crystal  space group  system  functional  remark  result
Sr2Pd2Ag  No. 127  (100) slab, 11.1 Å slab  r²SCAN+SOC  -  density of states within about 0.2 eV of the Fermi level 0.382 states/eV per atom
MgSc2Ir  No. 225  -  HSE06  -  density of states within about 0.2 eV of the Fermi level 0.662 states/eV per atom; mean Fermi velocity 3.597 10⁵ m/s
Co5Si  No. 123  (110) slab, 9.1 Å slab  HSE06  doubtful: the cells may be in different spin or electronic states, so their differences needn't come from the stated change  density of states within about 0.2 eV of the Fermi level 0.235 states/eV per atom; spin polarisation near the Fermi level 19.56 %; largest spin moment on one atom 2.238 μB
FePt4Pd  P4/mmm  (110) surface, 5.8 Å film  HISS  -  density of states within about 0.2 eV of the Fermi level 0.426 states/eV per atom; spin polarisation near the Fermi level -15.11 %; largest spin moment on one atom 3.685 μB